| formula | symmetry | case | experiment | method | calculated band gap [eV] |
|---|---|---|---|---|---|
| hexagonal ZrN | P6$_3$/mmc | -1% [0001] uniaxial strain | unstrained ZrN (NaCl type, Fm-3m): band gap = 0 eV (a metal, no gap) | DFT (PBEsol) | 0.00 |
| orthorhombic TiTa | Cmmm | +0.5% (010) biaxial strain | - | r2SCAN meta-GGA | 0.00 |